Crystal & Symmetry & Case & Functional & Remark & Result \\
\hline
Ag$_2$GaTb & Fm$\bar{3}$m & -2.4% strain along [001], no Poisson relaxation & PET-OMat-S (machine-learned potential) & - & strain-induced change in total energy 3.127 meV atom⁻¹; uniaxial stress (tension positive) -2.167 GPa \\
epsilon-CoSi & - & +1.2% isotropic strain within the (001) plane & GGA-PBEsol & - & strain-induced change in total energy 3.975 meV atom⁻¹; average in-plane stress (tensile positive) 5.037 GPa \\
Al$_5$Cu$_6$ & C2/c & +3% isotropic strain within the (001) plane & PET-OMAD-S (machine-learned potential) & - & strain-induced change in total energy 8.142 meV atom⁻¹; average in-plane stress (tensile positive) 2.679 GPa \\
MgZn5O6 & P31m & +1% biaxial strain in the (10-10) plane & PET-OMAD-S (machine-learned potential) & - & strain-induced change in total energy 1.348 meV atom⁻¹; average in-plane stress (tensile positive) 1.834 GPa \\
Br$_{12}$CdCs$_4$Pb$_3$ & Im$\bar{3}$m & -1.2% isotropic strain within the (001) plane & r2SCAN meta-GGA & - & strain-induced change in total energy 2.288 meV atom⁻¹; average in-plane stress (tensile positive) -0.722 GPa \\
layered perovskite MoO$_4$Sr$_2$ & I4/mmm & biaxially strained by +3% in the (001) plane, cell otherwise fixed & GGA-PBEsol & doubtful & strain-induced change in total energy 26.43 meV atom⁻¹ \\
CuAu-ordered AsGa$_2$P & - & -1.5% isotropic strain within the (001) plane & PET-OMat-S+D3(BJ) (machine-learned potential) & - & strain-induced change in total energy 3.708 meV atom⁻¹; average in-plane stress (tensile positive) -1.873 GPa \\
MoO$_6$W & - & two-dimensional crystal, biaxial in-plane strain ε = -0.75% & PET-MAD-S 1.6 (machine-learned potential) & - & strain-induced change in total energy 1.746 meV atom⁻¹; average in-plane stress (tensile positive) -2.152 N/m \\
Al$_{10}$CoTa & R$\bar{3}$ & biaxially strained by -2.4% in the (0001) plane, cell otherwise fixed & PET-MAD-S 1.6 (machine-learned potential) & - & strain-induced change in total energy 13.42 meV atom⁻¹; average in-plane stress (tensile positive) -6.455 GPa \\
CdTe$_2$Zn & R3m & -1.5% isotropic strain within the (0001) plane & DFT-LDA & - & strain-induced change in total energy 3.820 meV atom⁻¹; average in-plane stress (tensile positive) -1.389 GPa \\
AlN$_2$Sc & P3m1 & ε_[0001] = +1.5%, uniaxial & GGA-PBEsol & - & strain-induced change in total energy 0.791 meV atom⁻¹; uniaxial stress (tension positive) 1.446 GPa \\
GeO$_4$Si & P2$_1$/c & ε_[100] = -1%, uniaxial & GGA-PBE & - & strain-induced change in total energy 0.866 meV atom⁻¹; uniaxial stress (tension positive) -3.157 GPa \\
CuGaI4 & I-4 & +2.25% biaxial strain in the (001) plane & GGA-PBE & - & strain-induced change in total energy 0.941 meV atom⁻¹; average in-plane stress (tensile positive) 0.110 GPa \\
Fe$_2$NiPt & Pmmm & -1.6% isotropic strain within the (010) plane & EAM (force field) & - & strain-induced change in total energy 1.988 meV atom⁻¹; average in-plane stress (tensile positive) -1.804 GPa \\
AlAs$_3$GaIn & P3m1 & ε_[11$\bar{2}$0] = +0.75%, uniaxial & SevenNet-0 (machine-learned potential) & - & strain-induced change in total energy 0.284 meV atom⁻¹; uniaxial stress (tension positive) 0.472 GPa \\
GeSi$_4$Sn & P3m1 & +1.5% strain along [1$\bar{1}$00], no Poisson relaxation & GFN1-xTB (tight binding) & - & strain-induced change in total energy 1.851 meV atom⁻¹; uniaxial stress (tension positive) 1.669 GPa \\
NbS$_3$TeW & Pm & -0.5% isotropic strain within the (001) plane & PBE+D3(BJ) & - & strain-induced change in total energy 0.892 meV atom⁻¹; average in-plane stress (tensile positive) -0.963 GPa \\
K2HfF6 & C2/c & +1% biaxial strain in the (001) plane & GGA-PBEsol & - & strain-induced change in total energy 0.536 meV atom⁻¹; average in-plane stress (tensile positive) 0.785 GPa \\
Pb$_4$S$_3$SnTe$_2$ & I4mm & -1.5% isotropic strain within the (001) plane & SevenNet-l3i5 (machine-learned potential) & - & strain-induced change in total energy 4.593 meV atom⁻¹; average in-plane stress (tensile positive) -1.638 GPa \\
AlCo$_2$Ga & P4/mmm & ε_[110] = +3%, uniaxial & PET-OMat-S (machine-learned potential) & - & strain-induced change in total energy 7.268 meV atom⁻¹; uniaxial stress (tension positive) 6.685 GPa \\
GaInO$_3$ & R32 & +1% isotropic strain within the (0001) plane & PET-OMat-S (machine-learned potential) & - & strain-induced change in total energy 2.282 meV atom⁻¹; average in-plane stress (tensile positive) 3.099 GPa \\
HfSe$_2$ & - & two-dimensional crystal, biaxial in-plane strain ε = +2% & GGA-PBEsol & - & strain-induced change in total energy 8.062 meV atom⁻¹; average in-plane stress (tensile positive) 1.600 N/m \\
Al$_2$InN$_6$Sc$_3$ & Cm & +1.5% isotropic strain within the (001) plane & SevenNet-l3i5 (machine-learned potential) & - & strain-induced change in total energy 6.165 meV atom⁻¹; average in-plane stress (tensile positive) 5.983 GPa \\
Fe$_2$InO$_4$ & R$\bar{3}$m & -1.5% isotropic strain within the (0001) plane & PET-OMat-S (machine-learned potential) & - & strain-induced change in total energy 4.545 meV atom⁻¹; average in-plane stress (tensile positive) -3.997 GPa \\
HgTe$_2$Zn & P3m1 & +1.5% isotropic strain within the (0001) plane & GGA-PBE & - & strain-induced change in total energy 3.189 meV atom⁻¹; average in-plane stress (tensile positive) 1.047 GPa \\
Ni4N & P-43m & +1% biaxial strain in the (001) plane & PET-MAD-S 1.6 (machine-learned potential) & - & strain-induced change in total energy 0.351 meV atom⁻¹; average in-plane stress (tensile positive) 0.536 GPa \\
CoFe$_7$ & Im$\bar{3}$m & biaxially strained by +2.4% in the (001) plane, cell otherwise fixed & GGA-PBEsol & doubtful & strain-induced change in total energy 17.00 meV atom⁻¹ \\
Mo2FeB2 & P4/mbm & -1% uniaxial strain along [100] & SevenNet-0 (machine-learned potential) & - & strain-induced change in total energy 0.621 meV atom⁻¹; uniaxial stress (tension positive) -1.895 GPa \\
Ge$_2$Te$_5$Y$_2$ & P$\bar{3}$m1 & +0.75% isotropic strain within the (0001) plane & DFT-LDA & - & strain-induced change in total energy 0.871 meV atom⁻¹; average in-plane stress (tensile positive) 0.622 GPa \\
Ba$_2$HfO$_6$Zr & P4/mmm & ε_[100] = +4.5%, uniaxial & GGA-PBE & - & strain-induced change in total energy 20.65 meV atom⁻¹; uniaxial stress (tension positive) 9.891 GPa \\
AlN$_3$Sc$_2$ & I4/mmm & ε_[110] = +1%, uniaxial & GGA-PBE & - & strain-induced change in total energy 0.940 meV atom⁻¹; uniaxial stress (tension positive) 2.968 GPa \\
In$_2$Te$_5$ & I4/m & ε_[001] = +0.75%, uniaxial & GGA-PBEsol & - & strain-induced change in total energy 0.288 meV atom⁻¹; uniaxial stress (tension positive) 0.378 GPa \\